* one Re atom on free-standing monolayer 1H-WS2 with two neighbouring S vacancies in the upper face, where it lands from above, in a periodic sheet of 79 atoms: r²SCAN+rVV10 ε$_{HOMO}$ relative to E$_{vac}$ on the atom's side -5.35 eV, lowest unoccupied level relative to vacuum on the atom side -4.51 eV
* amorphous In-Ga-Zn oxide (In:Ga:Zn = 1:3:6), Ga atom (bonded to 4 O and 1 H; to 4 O without the defect; 1.96 Å from the defect) at interstitial H (charge -1; as H on metal; nearest metals Ga at 1.6 Å, Ga at 2.0 Å, Ga at 2.9 Å, In at 3.0 Å and Zn at 3.3 Å): LAK on r²SCAN geometries (remark: such values missed their lab check; a learned potential made the glass; usually not the lowest form at this charge) ⁷¹Ga quadrupolar coupling constant C_Q -15.4 MHz
* ScAl [Pm-3m], Os on Al's site, rich limits set by the pure elements or spontaneous vacancies, ignoring other compounds: PBEsol on r²SCAN geometries (remark: not checked against measurements) heat of solution of bulk osmium at the Sc-rich limit -1.31 eV, heat of solution of bulk osmium at the Al-rich limit -0.38 eV
* the aqueous cleavage of the Si-H bond of Si(OH)-H on an edge of a ten-atom cage cut from silicon and capped with H, as on a (100) face (a cluster model of silicon) by OH⁻ with N(CH3)4⁺, 3 further explicit waters, etchant at 1 mol/L, its parts already together, associative path: LC-ωPBE-D3(BJ)/SMD//B3LYP-D4 (remark: this method missed its lab check) Gibbs free energy barrier at 25 °C (largest rise from the reactants or any preceding minimum) 50.9 kJ/mol, log10 of the Eyring rate constant per bond (s⁻¹) at 25 °C and 1 M preassociated etchant 3.9
* PtAl [P2$_1$3], freestanding 1.22-nm-thick (100)-oriented thin film, 10 atomic planes, top and bottom Al/Pt-terminated and truncated 0.92 Å above the next Al/Pt plane, ordered H adatoms on the top face at a coverage of 4.2 nm⁻², 300 K, in-plane transport along the better-conducting <100> axis: PBEsol + non-self-consistent spin-orbit coupling on rescaled r²SCAN geometries (remark: not checked against measurements) G$_{ball}$/W 4.57 G₀/nm, ballistic Landauer conductance per cross-sectional area G/A 0.291 ×10¹⁵ S/m², conductance per unit cross section relative to bulk in the ballistic limit 1.47, CRTA conductivity divided by the bulk value at identical τ 1.43, ballistic conductance ratio G/G$_{clean}$ (same crystallographic direction) 1.02
* alpha-Al2O3 [R-3c], Tc on Al's site, charge +2, spin 1, about C1 symmetry, nucleus: O with 1 Tc at 1.87 Å and 3 Al at 1.91 to 2.11 Å, 1.87 Å from the atom with the most spin: HSE isotropic hyperfine parameter a for ¹⁷O -1.23 MHz, ¹⁷O anisotropic HFCC A$_{aniso}$ (A∥ = A$_{iso}$ + 2A_aniso) -7.32 MHz, N↑ − N↓ in the atom's Voronoi cell 0.080 electrons, spin-up minus spin-down s occupation in the atom's PAW sphere 0.001 electrons, integrated p spin density inside the atomic PAW sphere 0.046 electrons
* β-Ga$_2$O$_3$ [C2/m], Sr-on-Ga substitution (Sr$_{\mathrm{Ga}}$), octahedral Ga site, -1 charge state: r²SCAN d$_{NN}$(Sr–O) 2.26 Å, k$_{stretch}$(Sr–O) for the nearest O 8.1 eV/Å², 2nd to 3rd shortest Sr–O interatomic distance 2.31 Å, k$_{stretch}$(Sr–O) for the 2nd–3rd closest O atoms to Sr 6.7 eV/Å², Sr–O distance (4th nearest O atom) 2.40 Å, k$_{stretch}$(Sr–O) for the 4th nearest O 4.3 eV/Å²
* single W adatom on Pb-substituted Al(111) (Pb in 1/4 of the top layer): r²SCAN+rVV10 (remark: the adatom is metastable, as it's lower once it enters or rearranges the surface; the added element's arrangement is assumed) energy change on exchange with a top-layer atom -2.368 eV
* GaN, P–Al complex (P$_{\mathrm{N}}$–Al$_{\mathrm{Ga}}$), spin state with total moment 1 μB for defect charge +1 and 0 μB for defect charge 0: r²SCAN (remark: the pair isn't bound at some charges; one charge would lose its carrier to a band; depends on the cell's size) mass-weighted displacement ΔQ between charge states +1 and 0 0.74 amu^½ Å, maximum atomic displacement between charge states +1 and 0 0.04 Å
* gas-phase dissociation InBr3(SMe2) → InBr2(SMe2) + Br: CCSD(T)//ωB97X-D3(BJ) (remark: not checked against measurements) bond dissociation energy (BDE) at 0 K 3.43 eV
* non-crystalline Ti$_{30}$Si$_{45}$O$_{25}$, structure obtained by quenching the liquid: GGA-PBEsol (remark: its elements have begun to separate, so it may depend on the cell's size; a learned potential made the glass) minimum O–O interatomic distance 2.36 Å, shortest O–Ti distance 1.78 Å, shortest O–Si distance 1.59 Å, minimum Ti–Ti interatomic distance 2.75 Å, shortest Ti–Si distance 2.40 Å, minimum Si–Si interatomic distance 2.27 Å
* m-HfO$_2$(001), aminated, with bridging NH$_2$ and bridging OH densities of 3.8 and 3.8 per nm² respectively, band of the N-H stretch of NH bonded to two Hf and Mo (one mode per cell) at the reacting site after the step N-H* + MoO2Cl2 → N-MoO2Cl* + HCl, simulation cell of 1.1 nm²: GGA-PBEsol (remark: not checked against measurements; the product may have lower forms; rough, from few k-points) absolute IR intensity A per cell (E ∥ surface, both directions summed) 33 km/mol
* bond cleavage in adsorbed SiHF$_3$ yielding SiHF$_2$* + F* on the Mo/Si termination of tetragonal MoSi$_2$(110): harmonic transition-state theory on optB88-vdW//rev-vdW-DF2 (remark: the same calculation in rev-vdW-DF2 missed its lab check on barriers; it probably has a faster way to split) log10(k$_f$/s⁻¹) at 200 °C 0.8, log10(k$_f$/s⁻¹) at 300 °C 2.8, log10(k$_f$/s⁻¹) at 400 °C 4.2, log10(k$_{rev}$/s⁻¹) at 300 °C, per site at unit coverages 6.9, log10 of the reactive sticking coefficient at 300 °C -4.1
* aqueous-phase hydrolysis of the Si-O linkage by H$_3$O⁺ in the SiF$_3$-OSiH$_3$ cluster representing SiO$_2$, no added explicit water, 1 mol L⁻¹ etchant, associative reaction path: ωB97M-V/SMD//B3LYP-D4 (remark: this method missed its lab check; with so few waters the separated reactants lie too high, so the etchant seems too reactive) electronic energy of TS1 (Si–O bond formation and H transfer) relative to the separated reactants 69.2 kJ/mol, ΔE$_{elec}$ of the intermediate (adduct) vs. separated reactants 21.4 kJ/mol, ΔE(TS2, Si–O cleavage + H transfer) vs. separated reactants 70.8 kJ/mol, product complex (PC) electronic energy relative to infinitely separated reactants 19.6 kJ/mol
* gas-phase ion-pair formation e⁻ + Mg(NHMe)(NEtMe) → Mg(NHMe)⁻ + NEtMe⁺ (rearranged) + e⁻: r²SCAN-D4//ωB97X-D3(BJ) (remark: not checked against measurements) minimum energy thermochemically required for the reaction at 0 K 7.07 eV
* a-HfO$_2$ on monolayer WS$_2$, O atom (bonded to 3 Hf at 1.97 to 2.20 Å; 2.1 Å from the defect's centre; 3.3 Å into the amorphous HfO2 from the interface) at an O vacancy (charge 0; 4.2 Å into the amorphous HfO2 from the interface) in a stack: PBEsol ΔSCF on HSE06+D3(BJ) geometries (remark: atoms' shifts narrowly missed their lab check; one small model of the interface) O 1s chemical shift from the average binding energy in the bulk-like region of the amorphous HfO$_2$ in the absence of the defect 0.17 eV, initial-state contribution to the O 1s core-level shift relative to the mean line position inside defect-free amorphous HfO$_2$ 0.24 eV, final-state contribution to the O 1s core-level shift relative to the mean line inside defect-free amorphous HfO$_2$ -0.07 eV
* initially bare α-MoO3(010), after replacing 3.1 O per nm² by S, reaction O(surface) + H2S(g) → S(surface) + H2O(g), cell area 1.29 nm²: RPA@PBEsol//r²SCAN+rVV10 (remark: not checked against measurements; the slab may be too thin) mean reaction energy between zero coverage and this coverage -0.22 eV
* MgZn3Se4 [P-43m], Ag on Zn's site, an ordered alloy: r²SCAN (remark: the spin is unsure) number of unpaired electrons (q = 0) 1, number of unpaired electrons (q = -1) 0.0
* the reaction CH3CH2OH* → CH3CH2O* + H* on Rh(111) precovered with 1.9 acac per nm², 1.57 nm² cell, acac: acetylacetonate: harmonic transition-state theory on optB88-vdW//rev-vdW-DF2 (remark: the same calculation in rev-vdW-DF2 missed its lab check on clean surfaces' barriers; the barrier may be too high, as the path starts above the reactants' lowest state; any barrier to entering the layer is left out) log10 of the reactive sticking coefficient at 300 °C, neglecting site blocking by the layer -2.9
* an NbOI2-type monolayer of TaOF2, relaxed from a polar start: GGA-PBEsol (remark: not checked against measurements; it has no polar well) E$_{VBM}$ − E$_{vac}$ (top side) -5.570 eV, CBM energy referenced to the top-surface vacuum level -5.410 eV
* H$_3$O⁺-assisted cleavage of the Ge–O bond by HF in water for the Ge(SiH$_3$)$_3$-OH cluster model of SiGe, reactants plus 3 explicit H2O, preformed etchant complex conc. 1 M, associative mechanism: PBE0-D3(BJ)/SMD//B3LYP-D4 (remark: this method missed its lab check; no saddle was found, so a constrained structure stands in for it) G(TS1) − G(separated reactants) for Ge–F bond formation with H transfer at 25 °C 36.9 kJ/mol
* otherwise hydrogen-covered (110) surface of silicon, reaction SnH3* + H* → SnH2* + H2(g) (elimination from an adsorbed fragment; the group's H leaves with the other site's H) at two bonded surface atoms (Ge-SnH3 and Ge-H), simulation cell of area 1.25 nm²: RPBE//r²SCAN+rVV10 (remark: not checked against measurements) E$_{rxn}$ to the separated products, at the best site found 0.92 eV
* gaseous Hf(NMe2)2(NEtMe), name: bis(dimethylamido)(ethylmethylamido)hafnium: binary-encounter-Bethe (BEB) theory on G0W0 levels//ωB97X-D3(BJ) (remark: not checked against measurements) total electron-impact ionization cross section at 8 eV 0.896 Å², total electron-impact ionization cross section at 10 eV 2.40 Å², total electron-impact ionization cross section at 12 eV 4.14 Å², total electron-impact ionization cross section at 15 eV 7.63 Å², total electron-impact ionization cross section at 20 eV 15.2 Å², total electron-impact ionization cross section at 30 eV 25.7 Å²
* initially bare rutile TiO2(110), after replacing 7.8 O per nm² by S, reaction O(surface) + H2S(g) → S(surface) + H2O(g), 1.15 nm² cell: RPBE//r²SCAN+rVV10 (remark: not checked against measurements; sensitive to the slab's thickness) mean reaction energy between zero coverage and this coverage 0.83 eV, mean ΔE$_{rxn}$ from 5.2 nm⁻² up to this coverage 0.78 eV